Calculated properties

Task: estimate the r2SCAN+rVV10 result for YbCu (Pnma).
Answer: density 9.33 g/cm³, energy above competing phases -23 meV/atom, cohesive energy 3.41 eV/atom and states at Fermi level 0.81 per eV per atom

Task: estimate the DFT-r2SCAN result for rhombohedral Pu$_{2}$Ir$_{3}$Ga (R$\bar{3}$m).
Answer: energy of formation -0.78 eV/atom